Calculated properties

According to HSE06, a substitutional manganese impurity at the indium site in ordered In₀.₅Al₀.₅P (P4̄m2) (remark: this method missed its lab check on levels) has an E_ZPL (electron capture, initial charge 0) of 1.83 eV, a reorganisation energy λ for electron capture by a centre of charge 0 of 0.21 eV, a mean energy of the phonons coupled to electron capture by a center of charge 0 of 37 meV, a lower limit on the Huang–Rhys factor for electron capture by a center of charge 0 of 5.7, a classical electron capture barrier for charge state 0 of 3.13 eV and a vertical emission energy for radiative electron capture by the 0 state of 1.62 eV.